First-principles data

compound, symmetry, functional, result
orthorhombic GaSnSr2Te5, Cmc21, r2SCAN+rVV10, plasma frequency 1.77 eV; rms Fermi velocity 3.20 ×10⁵ m/s; resistivity times mean free path 56.0 ×10⁻¹⁶ Ω m²; lowest plasma frequency 0.71 eV; highest plasma frequency 2.12 eV; resistivity times mean free path along best axis 35.9 ×10⁻¹⁶ Ω m²
tetragonal La5Rh2Sn, I4/mcm, r²SCAN, mean Bader charge (La) 1.11 e; mean Bader charge (Rh) -1.81 e; mean Bader charge (Sn) -1.94 e
rhombohedral O12ReY6, R-3, r2SCAN shifted to the HSE06 gap, refractive index at long wavelengths 2.06; electronic permittivity 4.25; refractive index at 589 nm 2.08; birefringence at long wavelengths 0.044; birefringence at 589 nm 0.024; onset of direct absorption at 1 per μm 1.79 eV
monoclinic CsHSe, P21/m, r2SCAN+rVV10, mean electron mass 0.42 m_e